Simulation summary

| formula | space group | functional | result |
|---|---|---|---|
| Ba3Au3Zn | C2/m | r2SCAN meta-GGA | average Bader charge of Ba 1.22 e; average Bader charge of Au -1.19 e; average Bader charge of Zn -0.09 e |
| Sc2ZrGaO | P4/mmm | r2SCAN meta-GGA | average Bader charge of Sc 1.33 e; average Bader charge of Zr 0.98 e; average Bader charge of Ga -2.04 e; average Bader charge of O -1.59 e |
| Cs3GaGe2O7 | C2/c | r2SCAN meta-GGA | average Bader charge of Cs 0.87 e; average Bader charge of Ga 1.94 e; average Bader charge of Ge 2.42 e; average Bader charge of O -1.34 e |
| ordered SnAs0.5P0.5 | R-3m | r2SCAN meta-GGA | average Bader charge of Sn 0.83 e; average Bader charge of As -0.76 e; average Bader charge of P -0.91 e |
| Nb5MoSb2 | P-4m2 | r2SCAN meta-GGA | average Bader charge of Nb 0.47 e; average Bader charge of Mo -0.27 e; average Bader charge of Sb -1.04 e |
| caesium aluminium sulfate (CsAl(SO4)2) | P-3m1 | r2SCAN meta-GGA | average Bader charge of Cs 0.93 e; average Bader charge of Al 2.65 e; average Bader charge of S 4.18 e; average Bader charge of O -1.49 e |
| Np2MnIr3 | R-3m | r2SCAN meta-GGA | average Bader charge of Np 1.33 e; average Bader charge of Mn 0.61 e; average Bader charge of Ir -1.09 e |
| Co2MnIn | P4/mmm | r2SCAN meta-GGA | average Bader charge of Co -0.36 e; average Bader charge of Mn 0.50 e; average Bader charge of In 0.22 e |
| FrCaAlF6 | Imma | r2SCAN meta-GGA | average Bader charge of Fr 0.95 e; average Bader charge of Ca 1.69 e; average Bader charge of Al 2.64 e; average Bader charge of F -0.88 e |
| Y2Pt9Al | Cmmm | r2SCAN meta-GGA | average Bader charge of Y 1.95 e; average Bader charge of Pt -0.67 e; average Bader charge of Al 2.12 e |
| Sr2AgAu6Ge | C2/m | r2SCAN meta-GGA | average Bader charge of Sr 1.51 e; average Bader charge of Ag -0.03 e; average Bader charge of Au -0.55 e; average Bader charge of Ge 0.32 e |
| NiScPa2S5 | Cmc21 | r2SCAN meta-GGA | average Bader charge of Ni 0.22 e; average Bader charge of Sc 1.75 e; average Bader charge of Pa 2.02 e; average Bader charge of S -1.20 e |